DFT results

RuCp2 adsorbed on β-Si3N4(0001) with 6.0 NH2 and 6.0 NH per nm² (0.67 intact molecules per nm²) was studied in r2SCAN+rVV10, where its minimum non-bonding separation of adsorbate Ru from surface H equals 3.12 Å and its largest change in ruthenium-carbon bond length on adsorption equals 0.012 Å.